First-principles data

O vacancy near the interface of SiO$_2$ on the polar faces of GaN, 6.1 Å into the amorphous SiO2 from interface 1, the Ga face, (0001), of GaN against SiO2, total charge +1, reaction: Si-H-Si → Si-Si + H on a nearby anion
functional: hybrid DFT (HSE06)
remark: one path at one site in one model; the products have a lower arrangement; not checked against measurements
E$_{FS}$ − E$_{IS}$: 1.24 eV

a Si dangling bond (backed by two Si and one Ge) near the interface of HfO2/SiO2 on Si0.75Ge0.25(001) strained to Si, 0.4 Å into the Si0.75Ge0.25 from interface 1, the upper (001) face of Si0.75Ge0.25 against SiO2, total charge 0, reaction: Si-H + H′2 → Si-H′ + HH′
functional: DFT (r2SCAN)
remark: one path at one site in one model; the same calculation in HSE06 missed its lab check
E$_{FS}$ − E$_{IS}$: 0.35 eV

near-interface trivalent germanium (two Ge back bonds, one O back bond), GeO$_2$ on Ge(001), 0.9 Å into the Ge from interface 1, total charge 0, reaction: Ge-H + NH3 → Ge-NH2 + H2
functional: HISS
remark: one path at one site in one model; the bonds that change differ from those named; an end point may not be fully relaxed; may include a change elsewhere in the stack; the path dips below its start; not checked against measurements
E$_{FS}$ − E$_{IS}$: -0.45 eV

O₂Si≡Si• centre near the SiO$_2$/Si(110) interface, 1.4 Å into the amorphous SiO2 from interface 1, total charge 0, reaction: Si-Cl + H2O → Si-OH + HCl
functional: r2SCAN+rVV10
remark: one path at one site in one model; not checked against measurements
E$_{FS}$ − E$_{IS}$: -0.03 eV

C_3≡Si• defect near the interface of SiO$_2$ on the polar faces of 4H-SiC, 0.8 Å into the 4H-SiC from interface 1, the Si face, (0001), of 4H-SiC against SiO2, total charge 0, reaction: among the atoms of Si-H + H2S, a step that breaks Si-H and S-H and forms Si-H, Si-S and O-H
functional: r2SCAN+rVV10
remark: one path at one site in one model; not checked against measurements
E$_{FS}$ − E$_{IS}$: 0.96 eV

Ga dangling bond back-bonded to three N atoms near the interface of SiO$_2$ on the polar faces of Al$_{0.25}$Ga$_{0.75}$N, 0.6 Å into the Al0.25Ga0.75N from interface 1, the metal face, (0001), of Al0.25Ga0.75N against SiO2, total charge 0, reaction: among the atoms of Ga• + HF, a step that breaks F-H and forms Al-F and O-H
functional: hybrid DFT (HSE06)
remark: one path at one site in one model; an end point may not be fully relaxed; the start is hardly a minimum; the path dips below its end; not checked against measurements
E$_{FS}$ − E$_{IS}$: -1.03 eV

regular Hf-O bond in the near-interface region of HfO$_2$ on the (001) surface of Ge, 1.8 Å into the amorphous HfO2 from interface 1, the upper (001) face of Ge against HfO2, total charge 0, reaction: among the atoms of Hf-O + HF, a step that breaks O-Hf, O-Hf, O-Hf, O-Hf, Hf-O and O-H and forms O-Hf and O-H
functional: r2SCAN+rVV10
remark: one path at one site in one model; not checked against measurements
E$_{FS}$ − E$_{IS}$: -0.54 eV